Simulation summary

DFT (PBEsol) gives migration of Se atoms through the bulk rhodium lattice (remark: the same calculation in r2SCAN missed its lab check) an E$_m$ of the substitutional Se–Rh vacancy pair of 1.56 eV.